DFT results

Within ωB97M-V//r2SCAN+rVV10, the reaction GeH3SiH3(g) + H* → SiH3* + GeH4(g) (exchange with a surface group; the two bonds swap partners) at a surface Ge atom on H-terminated Ge(110) (1.36 nm² cell) (remark: not checked against measurements) is found to have a reactant adsorption energy (negative if bound) of -0.29 eV, an overall reaction energy, from separated reactants to separated products of -0.25 eV, a pre-desorption reaction energy, from separated reactants to adsorbed products of -0.44 eV and a product desorption energy of 0.20 eV.